Computed values

A-lanthanum(III) oxide, Hf–F complex (Hf_La–F_O), charge -1, spin 1/2, on the O site with 6 La at a mean 2.73 Å, about C1 symmetry, nucleus: La with 7 O at 2.32 to 2.73 Å, 3.85 Å from the atom with the most spin by DD-PBE0 on HSE06 geometries (remark: the cell is far too small for this state; the isotropic part lacks core polarization) -> A_iso(¹³⁹La) 25.1 MHz, axial component T of the ¹³⁹La A-tensor (A∥ = a_iso + 2T) -0.41 MHz